Computed values

Calculations on the intermetallic Mg₃Ir₂Ag(110) surface [#123] (slab thickness = 4.5 Å) with r2SCAN+rVV10 (remark: doubtful) yield an electronic density of states near the Fermi level (within about 0.2 eV) of 0.772 states/eV per atom. With r2SCAN+D3(BJ), we obtain for P substituting for Se (site 1 of 3) in Sn2PtS3Se3 [P3m1] (1 in 12) a lattice parameter a of 3.690 Å, a unit-cell parameter c of 17.50 Å, an average distance from the dopant site to its 3 nearest neighbors of 2.614 Å and a volumetric strain based on volume per atom of -0.505 %. With EAM (force field), we obtain for intermetallic Ag₉Cu [#123] (remark: without LO-TO splitting) a highest Γ-point phonon frequency of 197 1/cm. Calculations on intermetallic Y₃RhGa₃Sn₂ [#189] with PET-MAD-S 1.6 (machine-learned potential) yield a second-order elastic constant C44 of 57.44 GPa, a Hill-averaged Poisson ratio of 0.238, a longitudinal acoustic velocity (polycrystalline average) of 4.310 km s⁻¹, a polycrystalline transverse sound velocity of 2.527 km s⁻¹ and a θ_D from elastic constants of 299.0 K. Calculations on intermetallic Ru₄RhPt₃ [#99] with PET-OMAD-S (machine-learned potential) yield a second-order elastic constant C44 of 151.9 GPa, a Hill-averaged Poisson ratio of 0.280, a longitudinal acoustic velocity (polycrystalline average) of 5.516 km s⁻¹, a polycrystalline transverse sound velocity of 3.050 km s⁻¹ and a θ_D from elastic constants of 420.0 K. With r²SCAN, we obtain for intermetallic IrRh₂Co₄ [#12] an electronic density of states near the Fermi level (within about 0.2 eV) of 1.004 states/eV per atom, a spin polarisation near the Fermi level of -56.40 % and a largest atomic spin magnetic moment of 2.054 μB. Calculations on Re_Mo (site 3 of 4) in intermetallic Nb₃Mo₁₃ [#221] (1/26 substitution) with r2SCAN+SOC (remark: doubtful: it includes the strain energy of another functional's geometry) yield an energy of substitution of -0.08 eV. Calculations on the AsS₅Sc₆(010) surface [#12] (slab thickness = 16.5 Å) with r²SCAN yield an E_vac − E_F of 2.85 eV.